Calculated properties

orthorhombic RuNi$_2$Si$_6$ [Immm] by PBE → E$_f$ -0.38 eV/atom
monoclinic YSc$_4$Al$_2$InN$_8$ [Pm] by PBE → E$_f$ -1.37 eV/atom
tetragonal CoAl$_2$ [I4/mmm] by PBE → E$_f$ -0.41 eV/atom
orthorhombic ordered Ba$_{0.75}$Sr$_{0.25}$SnO$_3$ [Pmm2] by SevenNet-l3i5 (machine-learned potential) → E$_f$ -2.18 eV/atom
monoclinic ZrIrNi$_2$Si$_4$ [Pm] by PBEsol → E$_f$ -0.61 eV/atom
Ta2Nb2AsP3 [Cm] by PBE → E$_f$ -0.89 eV/atom
monoclinic Zn$_4$CdHgS$_6$ [Pm] by MACE-MPA-0+D3(BJ) (machine-learned potential) → E$_f$ -0.71 eV/atom
monoclinic FeNi$_6$ [C2/m] by PBE → E$_f$ -0.03 eV/atom
tetragonal SrHfO3 [I4/mcm] by MACE-MPA-0+D3(BJ) (machine-learned potential) → E$_f$ -3.65 eV/atom [lab value: SrHfO3 (Pnma): formation enthalpy -426.26 kcal/mol (298 K)]
trigonal Ga$_2$AlAsSb$_2$ [P3m1] by PBEsol → E$_f$ -0.16 eV/atom
trigonal ordered In$_{0.25}$Al$_{0.75}$N [P3m1] by r²SCAN+D4 (remark: doubtful: it includes the strain energy of another functional's geometry) → E$_f$ -1.25 eV/atom
rhombohedral OsRuFe$_6$C$_8$ [R3] by PET-OMat-S (machine-learned potential) → E$_f$ 0.54 eV/atom
BaMoAs2O8 [C2/m] by PBEsol → E$_f$ -1.79 eV/atom
Cs2CdHgBr6 [P-3m1] by PBE → E$_f$ -1.22 eV/atom
trigonal Cs$_2$CoNiCl$_6$ [P$\bar{3}$m1] by PBE → E$_f$ -1.25 eV/atom
rhombohedral Ag$_2$TiWO$_6$ [R3] by PBEsol → E$_f$ -1.79 eV/atom
tetragonal V$_3$B$_2$ [P4/mbm] by PET-OMAD-S (machine-learned potential) → E$_f$ -0.77 eV/atom [lab value: formation enthalpy -303.76 kJ/mol, or -0.62965 eV/atom (298 K)]
orthorhombic RhNi$_4$ [Immm] by MACE-MPA-0 (machine-learned potential) → E$_f$ 0.03 eV/atom
r-BN, freestanding sheet, layer number N = 1 by MS2 (remark: doubtful: it includes the strain energy of another functional's geometry) → E$_f$ -1.30 eV/atom
tetragonal LaSn$_2$Pb [P4/mmm] by PET-OMat-S (machine-learned potential) → E$_f$ -0.53 eV/atom
ordered GeTe$_{0.75}$S$_{0.25}$, freestanding sheet by MACE-MPA-0 (machine-learned potential) → E$_f$ -0.09 eV/atom
Tl3Ga3Se5Te [Cm] by PBE+D4 → E$_f$ -0.33 eV/atom
MoReS4 [Pm] by rev-vdW-DF2 → E$_f$ -0.76 eV/atom
Hf2TiSnO8 [P2] by PBE → E$_f$ -2.86 eV/atom